Task: estimate the SevenNet-l3i5 (machine-learned potential) result for Ag2BaGeSSe3 (space group Cm) (remark: doubtful: the cell and its end members may not have kept one structure).
Answer: excess enthalpy over a mechanical mixture of I-42m BaAg2GeS4 and I-42m BaAg2GeSe4 4.027 meV atom⁻¹